DFT results

BeS (space group P4_2/mnm), -0.5% uniaxial strain along [001] | SevenNet-l3i5 (machine-learned potential) | volume 15.1 Å³ per atom
RbNaZn2Sb2 (space group P-3m1), on the lattice of RbNaZn2As2 | PBE0 | calculated smallest direct gap 1.876 eV